Computed values

Within r2SCAN+rVV10, LiBaPuS₃ in P2₁/m is found to have an energy above hull of 12 meV/atom, a cohesive energy of 4.89 eV/atom, a density of 5.27 g/cm³ and a formation energy with spin-orbit coupling of -2.076 eV/atom. CaRu₂Zn₃ in P6/mmm was studied in r2SCAN meta-GGA, where its formation energy equals -0.1 eV/atom.